First-principles data

r2SCAN meta-GGA gives a substitutional tin impurity at the gallium site neighboring an arsenic vacancy in gallium arsenide (net spin 1 μB at charge +1 and 0 μB at charge 0, in a metastable form at charge +1) (remark: one charge is never the lowest (negative U); this method missed its lab check) an ε(1+/0) − Ev of 0.28 eV and an Ec − ε(1+/0) of 0.68 eV. HISS predicts that fluorine at an interstitial site in α-quartz silica (net spin 0 μB at charge +1 and 1 μB at charge 0, in a metastable form at charge 0) (remark: the same atoms are lower as another defect; this method missed its lab check) has an ε(1+/0) − Ev of 1.75 eV and an Ec − ε(1+/0) of 7.23 eV.